First-principles data

At the r2SCAN meta-GGA level, AlAu4Ag2Y (R-3m, no. 166) shows a Fermi-level density of states of 0.26 per eV per atom.